First-principles data

At the PBEsol+D3 level, Cd2Zn3Se2Te3 (Cm, #8) shows a directional harmonic mean hole mass ⟨1/mh*⟩⁻¹ of 0.176 m_e.
At the HSE06 level, MgPd2Ag (P4/mmm) shows a DOS within ~0.4 eV of EF of 0.225 states/eV per atom.
According to HSE06, the (100) surface of Ti2VO6 (Pnnm) (9.3 Å film) (remark: doubtful: the run may have ended in a false, metastable or unconverged electronic or spin state) has an average nearest-neighbor distance of 1.813 Å and a shortest interatomic distance of 1.690 Å.
According to LDA, a neutral Co-on-Ru antisite in MnRuCoSn (F-43m) (32-atom cell) has a DOS within ~0.4 eV of EF of 0.738 states/eV per atom, a near-EF spin polarization of 61.42 %, a cell spin magnetic moment of 33.49 μB and a highest spin magnetic moment among all atomic sites of 3.087 μB.
At the LDA level, NiIn2 (Fm-3m) shows a volume per atom of 18.4 A^3/atom.
At the PBEsol level, Te_Si in zinc metasilicate (Ibam, #72) (site fraction 1/8) shows a substitution energy of 5.79 eV.
At the r2SCAN+SOC level, the SrCaSi4 (100) surface (I-4m2, #119) (8.6 Å thick film) shows a WF of 3.22 eV.
According to PBEsol, Fe_Cr in Cr6AlP (Pm-3, #200) (site fraction 1/24) has a substitution energy of 0.38 eV.
At the HSE06 level, Te_Sb (site 5 of 5) in In2Al6As3Sb5 (R3m, #160) (site fraction 1/15) shows a theoretical widest DOS gap near the Fermi level EF of 0.206 eV and a theoretical energy separation between the highest filled and lowest empty states of 0.000 eV.
According to PBEsol, AuAg2In (I-4m2, #119) has a DOS within ~0.2 eV of EF of 0.295 states/eV per atom, an average Fermi velocity of 12.39 10⁵ m/s, a GH of 25.40 GPa, an isotropic Young's modulus in the Voigt–Reuss–Hill (VRH) scheme of 71.02 GPa, a C11 of 136.2 GPa and a C12 of 99.12 GPa.
At the r²SCAN level, Cl_O (next to 1 Hf and 2 Nb) in HfNb2VO8 (Cmmm, #65) (site fraction 1/16) shows a DOS within ~0.4 eV of EF of 0.173 states/eV per atom, a near-EF spin polarization of 94.33 %, a cell spin magnetic moment of 5 μB and a highest spin magnetic moment among all atomic sites of 1.922 μB.
According to LDA, the PtAg3 (010) surface (C2/m, #12) (5.7 Å thick film) (remark: doubtful: it includes the strain energy of another functional's geometry) has a specific surface energy of 1.75 J m-2.
According to vdW-DF2, neutral Vac_K in K2CdN12 (C2/m, #12) (periodic cell with 45 atoms) (remark: doubtful) has a cell spin magnetic moment of 1 μB.
At the HSE06 level, a slab cut parallel to the (001) plane of NiAu (thickness ≈ 14 Å, Cu substituted for the outermost Au) shows a DOS within ~0.2 eV of EF of 0.226 states/eV per atom, a near-EF spin polarization of 1.91 % and a highest spin magnetic moment among all atomic sites of 0.868 μB.
According to r²SCAN, the In3SbS6 (010) surface (P21/m, #11) (7.7 Å thick film) has a conduction band minimum below the vacuum level of 4.18 eV.
According to r²SCAN, the (100) surface of YSc2N3 (P4/nmm) (4.9 Å film) has a conduction band minimum below the vacuum level of 3.06 eV.